DFT results

We ran DFT-HSE06 on a complex of a calcium atom occupying an aluminum lattice site and a zinc atom occupying an aluminum lattice site (Ca_{Al}–Zn_{Al}) in wurtzite AlN (charge +1, spin 3/2, about Cs symmetry, nucleus: Al with 4 N at 1.86 to 1.90 Å, 1.9 Å from the atom with the most spin, mean of 2 alike, the lower in isotropic coupling's size of 2 such) (remark: a state with opposed spins is lower; the ground state is unsure) and found that its aluminum-27 nuclear quadrupole coupling eQV_zz/h is 6.60 MHz, its η is 0.56, its site spin magnetisation (Voronoi-cell integration) is -0.004 electrons, its Ns↑ − Ns↓ in the atom's PAW sphere is -0.003 electrons, its p-orbital spin population in the atom's PAW sphere is -0.006 electrons and its d contribution to the site's PAW-sphere spin magnetisation is 0.004 electrons.

We ran r2SCAN on HSE06 geometries on a complex of a missing oxygen atom and hydrogen in an interstitial position (v_{O}–Hᵢ) in theta-Al₂O₃ in C2/m (charge 0, spin 1/2, on the O site with 3 Al at a mean 1.79 Å, about Cs symmetry, nucleus: Al with 1 H at 1.72 Å and 5 O at 1.85 to 2.01 Å, 3.37 Å from the atom with the most spin) (remark: this charge is never the stable one; the sign means little, as η is near 1) and found that its aluminum-27 nuclear quadrupole coupling eQV_zz/h is 4.56 MHz.